First-principles data

* EuCsBr3(010) slab (Pnma, No. 62), terminated by half a plane of CsBr over Br: r2SCAN+rVV10 surface energy σ 0.38 J/m²
* FeC6H2O4N2·2H2O(110) slab (P-1, No. 2), terminated by 2 H over O and FeC6H2O4N2: r2SCAN+rVV10 surface energy σ 0.34 J/m²
* NiBiSe(201) slab (P2_13, No. 198), terminated by Ni over BiSe2: r²SCAN surface energy σ 0.53 J/m²
* ordered Sn0.25Ge0.75(100) slab (P-4m2, No. 115), terminated by half a plane of Ge over SnGe: r²SCAN surface energy σ 1.04 J/m²
* SrGa2O4 (P21/c), (001) surface, ending in 3 O over O: r²SCAN surface energy σ 1.39 J/m²
* CsCoCl3·2H2O(100) slab (Pcca, No. 54), terminated by half a plane of CsCl over H: r2SCAN+U surface energy σ 0.24 J/m²
* Ruddlesden–Popper Ru2Sr3O7(103) slab (I4/mmm, No. 139), terminated by half a plane of O over Sr: r²SCAN surface energy σ 1.37 J/m²
* Sr4RuO6 (R-3c), (11-20) surface, ending in 2 Sr over 2 O: r²SCAN surface energy σ 0.89 J/m²
* SmCoGa5 (P4/mmm), (100) surface, ending in half a plane of Ga over SmCoGa2: r²SCAN surface energy σ 1.27 J/m²
* La2Ir3Sb4 (Pnma), (100) surface, ending in half a plane of La over Sb: r²SCAN surface energy σ 0.94 J/m²
* MgSi16O32(001) slab (P2/m, No. 10), terminated by 2 O over Si2O, Si2O and 2 O: r²SCAN surface energy σ 0.71 J/m²
* Sn2Zn2AsP3(100) slab (C2, No. 5), terminated by half a plane of P over ZnSn: r²SCAN surface energy σ 0.86 J/m²